Compound & System & Theory & Remark & Result \\
\hline
HfCl$_{4}$ on clean amorphous InGaZnO$_{4}$ & coverage 0.86 per nm², intact & rev-vdW-DF2//r2SCAN+rVV10 & not checked against measurements; one small patch, and a learned potential made the glass & adsorption energy (negative if bound) -3.17 eV \\
pyridine adsorbed on dried amorphous SiO2, with strained, exposed Si and 1.4 free OH per nm² & coverage 0.69 per nm², intact & RPA+rSE@PBEsol//r2SCAN+rVV10 & the same calculation in CCSD(T)-corrected RPA+rSE missed its lab check; one small patch, and a learned potential made the glass; the surface is metastable, as it has a lower form & adsorption energy (negative if bound) -1.86 eV \\
trisilylamine adsorbed on bare Ge(100), with buckled dimers (p(2×2)) & coverage 0.78 per nm², intact & ωB97M-V//r2SCAN+rVV10 & the same calculation in r2SCAN+rVV10 missed its lab check; at best metastable, as a reacted form is lower in r2SCAN+rVV10 & adsorption energy (negative if bound) -1.04 eV \\
atomic Br adsorbed on bare anatase TiO2(101) & coverage 0.86 per nm² & rev-vdW-DF2//r2SCAN+rVV10 & not checked against measurements & adsorption energy (negative if bound) -0.55 eV; E$_{ads}$ (vs. ½ Br$_{2}$) 0.69 eV \\
HI/TiN(100) adsorption system with a bare substrate & coverage 0.86 per nm², intact & vdW-DF2 & the same calculation in r2SCAN+rVV10 missed its lab check; the program warned about an electronic state; at best metastable, as a reacted form is lower in r2SCAN+rVV10 & adsorption energy (negative if bound) -0.31 eV \\
DMAC on F-capped Si(111) (one F per top Si) & coverage 0.87 per nm², intact & ωB97M-V//r2SCAN+rVV10 & not checked against measurements; an idealized termination; counts from the monomer, though the vapour can be largely dimers; at best metastable, as a reacted form is lower in r2SCAN+rVV10 & adsorption energy (negative if bound) -0.51 eV \\
adsorbed SiF$_{4}$ on β-Si$_{3}$N$_{4}$(0001) with surface densities of 6.0 nm⁻² NH$_{2}$ and 6.0 nm⁻² NH & coverage 0.67 per nm², intact & RPBE-D3//r2SCAN+rVV10 & not checked against measurements & adsorption energy (negative if bound) -0.60 eV \\
atomic Cl adsorbed on AlN(0001), with NH2 on three in four of the top Al atoms and NH3 on the rest & coverage 1.00 per nm² & ωB97M-V//r2SCAN+rVV10 & not checked against measurements; the slab has an unscreened polarization field & adsorption energy (negative if bound) -0.97 eV; E$_{ads}$ (vs. ½ Cl$_{2}$) 0.28 eV \\
SiH3(NiPr2) adsorbed on hydroxylated monoclinic HfO2(-111), with 2.3 terminal OH, 2.3 bridging OH and 2.3 H2O per nm² & coverage 0.76 per nm², intact & ωB97M-V//r2SCAN+rVV10 & not checked against measurements & adsorption energy (negative if bound) -0.82 eV \\
BHCl$_{2}$* on Ni(111) & - & optB88-vdW//rev-vdW-DF2 & the same calculation in rev-vdW-DF2 missed its lab check & adsorption energy E$_{ads}$ (negative = bound) -1.43 eV; formation energy relative to HCl(g), BH$_{3}$(g) and H$_{2}$(g) -3.21 eV \\
Hf(OiPr)4 adsorbed on Ru(0001), with a quarter layer of O in hcp hollows (2×2) & coverage 0.57 per nm², intact & rev-vdW-DF2 & not checked against measurements; counts from the monomer, though the vapour can be largely dimers & adsorption energy (negative if bound) -2.66 eV \\
SiH4 adsorbed on bare zinc-blende ZnS(110) & coverage 0.82 per nm², intact & HSE06-D3//r2SCAN+rVV10 & the same calculation in r2SCAN+rVV10 missed its lab check & adsorption energy (negative if bound) -0.46 eV \\
cyclo[C(CH3)CH2CH2CH2CH2CH] adsorbed on Mo(110) & - & r2SCAN+rVV10//rev-vdW-DF2 & the same calculation in rev-vdW-DF2 missed its lab check & adsorption energy E$_{ads}$ (negative = bound) -1.78 eV; formation energy w.r.t. CH$_{4}$(g) + H$_{2}$(g) 4.67 eV \\
AlCl₃ adsorbed on fluorinated bixbyite Y₂O₃(111) with 9.3 F per nm² & molecular adsorption, coverage 0.52 nm⁻² & rev-vdW-DF2//r2SCAN+rVV10 & not checked against measurements; one of several forms of this termination; counts from the monomer, though the vapour can be largely dimers & adsorption energy (negative if bound) -2.83 eV \\
Ni(iPr-amd)2 adsorbed on Al/Ni-terminated NiAl(110) precovered with 21.9 Ni per nm² & 1.64 nm² cell, iPr-amd: N,N'-diisopropylacetamidinate & r2SCAN+rVV10//rev-vdW-DF2 & the same calculation in rev-vdW-DF2 missed its lab check on clean surfaces; may include the slab's own magnetism & adsorption energy E$_{ads}$ (negative = bound) -3.96 eV \\
CF$_{3}$ adsorption complex on Si$_{0.5}$Ge$_{0.5}$(100)-(2x1) at an hydrogen coverage of one atom per dimer atom & coverage 0.82 per nm², intact & HSE06-D3//r2SCAN+rVV10 & not checked against measurements; one random arrangement of the alloy; at best metastable, as a reacted form is lower in r2SCAN+rVV10; a bond of the surface opens & adsorption energy (negative if bound) -0.98 eV \\
HCHO adsorbed on C49 TiSi$_{2}$(021) with Si termination (a < c < b setting) & - & r2SCAN+rVV10//rev-vdW-DF2 & the same calculation in rev-vdW-DF2 missed its lab check; the surface itself rearranges & adsorption energy E$_{ads}$ (negative = bound) -2.12 eV; formation energy relative to CH$_{4}$(g), H$_{2}$O(g) and H$_{2}$(g) 0.50 eV \\
Hf(NEtMe)4 adsorbed on bare β-Ga2O3(010) & coverage 0.49 per nm², intact & rev-vdW-DF2//r2SCAN+rVV10 & not checked against measurements; partly dissociated, with a bond stretched by over 18%; the surface is metastable, as it has a lower form; a bond of the surface opens & adsorption energy (negative if bound) -4.40 eV \\
MoO$_{2}$Cl$_{2}$ adsorbed on the hydroxylated monoclinic ZrO$_{2}$ (-111) surface (4.5 bridging OH/nm²) & coverage 0.75 per nm², intact & r2SCAN+rVV10 & not checked against measurements; a bond of the surface opens & adsorption energy (negative if bound) -2.67 eV \\
CH$_{4}$ on the Si-terminated (111) surface of CoSi$_{2}$ & - & optB88-vdW//rev-vdW-DF2 & the same calculation in rev-vdW-DF2 missed its lab check & adsorption energy E$_{ads}$ (negative = bound) -0.16 eV \\
benzotriazole adsorbed on bare Co(0001) & coverage 1.19 per nm², intact & rev-vdW-DF2 & the same calculation in r2SCAN+rVV10 missed its lab check & adsorption energy (negative if bound) -1.71 eV \\
Si2H6 adsorbed on 4H-SiC(0001), with one H on each top Si atom & coverage 1.02 per nm², intact & HSE06-D3//r2SCAN+rVV10 & not checked against measurements & adsorption energy (negative if bound) -0.33 eV \\
HF on clean amorphous Al$_{2}$O$_{3}$ & coverage 0.90 per nm², intact & HSE06-D3//r2SCAN+rVV10 & not checked against measurements; one small patch, and a learned potential made the glass; at best metastable, as a reacted form is lower in r2SCAN+rVV10 & adsorption energy (negative if bound) -0.84 eV \\
Al(N(CH3)2)Br2 adsorbed on Al-terminated γ-TiAl(110) & - & RPBE//rev-vdW-DF2 & the same calculation in rev-vdW-DF2 missed its lab check & adsorption energy E$_{ads}$ (negative = bound) -1.35 eV; formation energy with Al(s), HBr(g), CH$_{4}$(g), NH$_{3}$(g) and H$_{2}$(g) as reference species -1.33 eV \\
CH3CH2CH3 adsorbed on Ir(211) & - & rev-vdW-DF2 & this method missed its lab check & adsorption energy E$_{ads}$ (negative = bound) -0.53 eV; formation energy w.r.t. CH$_{4}$(g) + H$_{2}$(g) 0.81 eV \\
Rh(acac)3 adsorbed on Rh(111) precovered with 5.7 CO per nm² & 1.57 nm² cell, acac: acetylacetonate & optB88-vdW//rev-vdW-DF2 & the same calculation in rev-vdW-DF2 missed its lab check on clean surfaces & adsorption energy E$_{ads}$ (negative = bound) -2.70 eV; E$_{ads}$ − E$_{ads}$(clean surface), positive if weaker -0.18 eV \\
SiH3Br adsorbed on Si-terminated ZrSi2(021) (axes c < a < b) & - & r2SCAN+rVV10//rev-vdW-DF2 & the same calculation in rev-vdW-DF2 missed its lab check & adsorption energy E$_{ads}$ (negative = bound) -0.53 eV; formation energy relative to SiH$_{4}$(g), HBr(g) and H$_{2}$(g) -1.30 eV \\
HNiPr$_{2}$ on clean Cu(111) & coverage 1.14 per nm², intact & r2SCAN+rVV10 & this method missed its lab check & adsorption energy (negative if bound) -1.09 eV \\
SiMe4 adsorbed on bare W(110) & coverage 0.88 per nm², intact & r2SCAN+rVV10 & this method missed its lab check & adsorption energy (negative if bound) -0.55 eV \\
TaI$_{4}$ adsorbed on the N-terminated (10-11) surface of ε-TaN & - & RPBE//rev-vdW-DF2 & the same calculation in rev-vdW-DF2 missed its lab check; some starts fell apart, so it may be short-lived & adsorption energy E$_{ads}$ (negative = bound) -3.37 eV; formation energy relative to Ta(s), HI(g) and H$_{2}$(g) -5.54 eV \\
PCl$_{3}$/RuAl(110) adsorption system with a bare substrate & coverage 1.00 per nm², intact & rev-vdW-DF2 & the same calculation in r2SCAN+rVV10 missed its lab check; at best metastable, as a reacted form is lower in r2SCAN+rVV10 & adsorption energy (negative if bound) -2.44 eV \\
adsorbed CH$_{3}$N(CH$_{3}$)CH$_{2}$C(CH$_{3}$)O on Al-terminated θ-CuAl$_{2}$(001) & - & r2SCAN+rVV10//rev-vdW-DF2 & the same calculation in rev-vdW-DF2 missed its lab check & adsorption energy E$_{ads}$ (negative = bound) -3.22 eV; formation energy (gas-phase reference states: CH$_{4}$, H$_{2}$O, NH$_{3}$, H$_{2}$) 2.89 eV \\